Calculated properties

gaseous C2H2, name: acetylene by ωB97X-D3(BJ) => Hirshfeld partial charge of each CH moiety 0.00 e